First-principles data

| compound | symmetry | system | functional | result | measured |
|---|---|---|---|---|---|
| Al2B4N3P3 | C222, no. 21 | +1.5% uniaxial strain parallel to [100] | PBEsol | lowest ω_opt(Γ) (< 0 if imaginary) 172.5 cm-1; κl,avg (300 K) 25.21 W/mK; average κL at 300 K (isotopically pure) 25.41 W/mK | - |
| β-PbO2 | P42/mnm | -0.75% uniaxial strain along [100] | PBEsol | calculated band gap 0.0 eV | unstrained PbO2 (β, P42/mnm): optical gap = 1.7 eV |